DFT results

## ordered Si0.5Ge0.125Sn0.375 in R3m, neutral Sn antisite on the Si site (Sn_Si) (site 4 of 4), 32-atom cell
DFT (LDA) results
DOS near EF (about ±0.4 eV): 0.073 states/eV per atom

## Ge1 Ni1 Pd1 Si1 in Pmn21, Al on the Si site (Al_Si), 1 in 8
DFT-PBE results
DOS near EF (about ±0.4 eV): 0.307 states/eV per atom

## As2 Si1 Zn1 in R3m, Ga on the Zn site (Ga_Zn), 7.69% Ga
DFT-PBE results
DOS near EF (about ±0.4 eV): 0.165 states/eV per atom

## Ta3Zr3Sn2 in Pmm2
DFT-PBEsol results
DOS near EF (about ±0.4 eV): 1.223 states/eV per atom

## ordered Si0.5Ge0.25Sn0.25 in P3m1
optB88-vdW results
DOS near EF (about ±0.4 eV): 0.052 states/eV per atom

## In8N7As in Cm, Zn substituting for In (site 8 of 8), 12.5% Zn
DFT-PBE results
remark: doubtful
DOS near EF (about ±0.4 eV): 0.162 states/eV per atom

## Li2Si in R-3m, neutral Li interstitial, 24-atom cell
DFT-PBEsol results
DOS near EF (about ±0.4 eV): 0.202 states/eV per atom

## ordered Hf0.5Zr0.5TiMoN3 in Pm
DFT (r2SCAN) results
DOS near EF (about ±0.4 eV): 0.300 states/eV per atom
energy relative to the composition-weighted average of ZrTiMoN3 and HfTiMoN3 in their Pm forms: 1.112 meV/atom

## C3 N1 Zr4 in Pm-3m
rev-vdW-DF2 results
remark: doubtful
DOS near EF (about ±0.4 eV): 0.206 states/eV per atom

## Co2 Fe1 Ni3 Pd2 in Pm
vdW-DF-cx results
DOS near EF (about ±0.4 eV): 1.129 states/eV per atom
DOS spin polarization near EF: -62.48 %
maximum site-projected spin moment: 2.821 μB

## full-Heusler TiCo2Sn, Ni on the Co site (Ni_Co), 25% Ni
PW91 results
DOS near EF (about ±0.4 eV): 0.694 states/eV per atom
total spin moment per cell: 2.753 μB
maximum site-projected spin moment: 1.104 μB

## TiW7 in P2/m, V substituting for Ti, 1 in 4
DFT (r2SCAN) results
DOS near EF (about ±0.4 eV): 0.441 states/eV per atom